Formula  Symmetry  Method  Result
Ta6TeSe2  C2/m  r2SCAN+rVV10  Ta 5d partial density of states at the Fermi level per eV per Ta atom 0.86; Te 5s partial density of states at the Fermi level per eV per Te atom 0.019; Te 5p partial density of states at the Fermi level per eV per Te atom 0.24; Se 4p partial density of states at the Fermi level per eV per Se atom 0.12
HfIrGe  P-62m  DFT (r2SCAN)  Hf 5d partial density of states at the Fermi level per eV per Hf atom 0.16; Ir 5d partial density of states at the Fermi level per eV per Ir atom 0.13; Ge 4s partial density of states at the Fermi level per eV per Ge atom 0.006; Ge 4p partial density of states at the Fermi level per eV per Ge atom 0.034
uranium iron silicide (UFe2Si2)  I4/mmm  DFT (r2SCAN)  U 6d partial density of states at the Fermi level per eV per U atom 0.32; U 5f partial density of states at the Fermi level per eV per U atom 0.74; Fe 3d partial density of states at the Fermi level per eV per Fe atom 0.46; Si 3p partial density of states at the Fermi level per eV per Si atom 0.14
pentavanadium octasulfide (V5S8)  P-1  DFT (r2SCAN)  V 3d partial density of states at the Fermi level per eV per V atom 0.51; S 3p partial density of states at the Fermi level per eV per S atom 0.13
Mg7Zr  P-6m2  DFT (r2SCAN)  Zr 4d partial density of states at the Fermi level per eV per Zr atom 2.00
MgIr intermetallic  Pm-3m  DFT (r2SCAN)  Ir 5d partial density of states at the Fermi level per eV per Ir atom 1.17
ordered Hf0.5Zr0.5B2  P6/mmm  DFT (r2SCAN)  Hf 5d partial density of states at the Fermi level per eV per Hf atom 0.17; Zr 4d partial density of states at the Fermi level per eV per Zr atom 0.21; B 2p partial density of states at the Fermi level per eV per B atom 0.034
sodium americium iodide (NaAm3I8)  R-3m  r2SCAN+rVV10  Am 6d partial density of states at the Fermi level per eV per Am atom 0.052; Am 5f partial density of states at the Fermi level per eV per Am atom 2.74; I 5p partial density of states at the Fermi level per eV per I atom 0.12